DFT results

Q: What does r2SCAN give for Mo self-diffusion along the Σ3 (111)[1-10] symmetric tilt grain boundary in bcc Mo (remark: this method missed its lab check)?
A: The molybdenum vacancy formation energy is 0.92 eV and the formation energy E_f of the Mo self-interstitial defect is 1.03 eV.